First-principles data

HfCuGe (hafnium copper germanide) [P6₃/mmc] was studied in r²SCAN-L, where its density of states within about 0.2 eV of the Fermi energy equals 0.338 states/eV per atom. the Mn-Fe compound MnFe₇ [Fm3̄m] was studied in DFT-r2SCAN (remark: doubtful: the average over energy may be far from the value at the Fermi level itself, and can even change the other way), where its density of states within about 0.2 eV of the Fermi energy equals 0.739 states/eV per atom. Within r²SCAN+D3(BJ), Ca2Pd2Zn [Immm] (+1.8% shear strain between [010] and [100]) is found to have a density of states within about 0.2 eV of the Fermi energy of 0.394 states/eV per atom, an energy difference ΔE with respect to the unstrained lattice of 0.770 meV atom⁻¹ and a shear stress σ_s of 0.684 GPa. the Pt-Ag-Au-Ga compound Pt₂AgAuGa₄ [Pm] was studied in vdW-DF3-opt2, where its density of states within about 0.2 eV of the Fermi energy equals 0.274 states/eV per atom. Sr₂Ti₂As₂OF₂ [I4/mmm] was studied in DFT (LDA), where its density of states within about 0.2 eV of the Fermi energy equals 0.431 states/eV per atom. Within DFT-r2SCAN, the Zn-Ni-Au-Ga compound Zn₄NiAuGa₂ [P4/mmm] is found to have a density of states within about 0.2 eV of the Fermi energy of 0.336 states/eV per atom. Ir₃Ge (iridium germanide) [Pm3̄m] was studied in HISS, where its density of states within about 0.2 eV of the Fermi energy equals 0.888 states/eV per atom, its Fermi velocity averaged over the Fermi surface equals 2.561 10⁵ m/s, its G_VRH equals 104.6 GPa, its VRH Young's modulus equals 283.6 GPa, its single-crystal elastic constant C11 equals 396.4 GPa and its single-crystal elastic constant C12 equals 293.5 GPa. Within rMS-RPBEl, the Y-Li-In compound Y₅LiIn₄ [P4/mmm] is found to have a density of states within about 0.2 eV of the Fermi energy of 0.705 states/eV per atom. the Fe-Pt-Pd-Ni compound Fe₄PtPdNi₂ [Cmmm] (at 10 GPa) was studied in DFT-HSE06, where its density of states within about 0.2 eV of the Fermi energy equals 0.321 states/eV per atom, its electron spin polarization in an energy window around E_F equals -42.40 % and its maximum local spin moment equals 3.360 μ_B. Ag₅HF₄ [R3̄m] was studied in DFT-r2SCAN, where its density of states within about 0.2 eV of the Fermi energy equals 0.059 states/eV per atom. V4InC2As [P-6m2] was studied in r²SCAN+rVV10, where its density of states within about 0.2 eV of the Fermi energy equals 0.615 states/eV per atom. CuCdGe₂As₄ [I4̄] was studied in MS1 (remark: doubtful: the average over energy may be far from the value at the Fermi level itself, and can even change the other way), where its density of states within about 0.2 eV of the Fermi energy equals 0.460 states/eV per atom.